Compound & Case & Theory & Remark & Isotropic ²⁷Al hyperfine coupling a [MHz] & Axial ²⁷Al hyperfine coupling b (A∥ = a + 2b) [MHz] \\
\hline
theta-Al$_2$O$_3$ & V$_\text{Al}$ center, charge 0, spin 3/2, on the Al site with 4 O at a mean 1.77 Å, about C2 symmetry, nucleus: Al with 6 O at 1.82 to 1.95 Å, part of the defect, 3.58 Å from the atom with the most spin & PBEsol on HSE06 geometries & the ground state is unsure; the isotropic part lacks core polarization & -6.98 & 0.23 \\
AlN & P$_\text{Al}$ center, charge +1, spin 1/2, about Cs symmetry, nucleus: Al with 4 N at 1.87 to 1.95 Å, 3.13 Å from the atom with the most spin, mean of 2 alike & DD-PBE0 on HSE06 geometries & this charge is never the stable one; the isotropic part lacks core polarization & 14.0 & 1.32 \\